Computed values

According to PET-OMat-S (machine-learned potential), AlCo6Fe5 in Immm, no. 71 (remark: without LO-TO splitting) has a highest zone-center phonon of 342 cm⁻¹.